{"formula": "diamond cubic elemental silicon", "sg": "Fd-3m", "case": "N interstitial next to a substitutional Sb impurity, charge state 0", "xc": "r2SCAN meta-GGA", "remark": "such values missed their lab check; one k-point can split like atoms by about 0.3 eV; the frozen core may make Si's shifts 10 to 20% too large", "silicon 2p initial-state core-level shift (CLS) in binding energy with respect to the pristine crystal, for the one atom with the lower value among 2 inequivalent types 4.4 Å from the center of the defect [eV]": -0.08, "initial-state chemical shift of the silicon 2p binding energy, referenced to the perfect lattice, for the atom with the higher value of 2 distinct kinds lying 4.4 Å from the centre of the defect [eV]": 0.00, "initial-state Si 2p core-level binding-energy shift relative to the perfect crystal, averaged over 2 atoms 4.8 Å from the defect center [eV]": -0.26, "initial-state shift in Si 2p core-electron binding energy (ΔCEBE) from its perfect-crystal value, for a single atom 5.5 Å from the defect center [eV]": 0.01}